DFT results

PBEsol, harmonic gives K₂BaSiO₄ (space group I4/mcm) (element: Si) a PBEsol rms displacement of Si along one axis at 298 K of 0.079 Å.